Simulation summary

* C-type yttria, N atom occupying an O lattice site adjacent to H in an interstitial position, charge +1, spin 1/2, about C1 symmetry, nucleus: Y with 5 O at 2.19 to 2.34 Å, 1 N at 2.40 Å and 1 H at 2.66 Å, 2.4 Å from the atom with the most spin: r2SCAN on HSE06 geometries (remark: this charge is never the stable one; the isotropic part lacks core polarization) A_iso(⁸⁹Y) 5.08 MHz, ⁸⁹Y dipolar hyperfine coupling constant T (A∥ = A_iso + 2T) -0.84 MHz
* α-aluminum oxide, Y atom occupying an Al lattice site adjacent to a Zn atom occupying an Al lattice site, charge +2, spin 3/2, about C1 symmetry, nucleus: Y with 8 O at 2.07 to 3.02 Å, part of the defect, 3.04 Å from the atom with the most spin: DD-PBE0 on HSE06 geometries (remark: the ground state is unsure; the isotropic part lacks core polarization) A_iso(⁸⁹Y) -4.83 MHz, ⁸⁹Y dipolar hyperfine coupling constant T (A∥ = A_iso + 2T) -0.84 MHz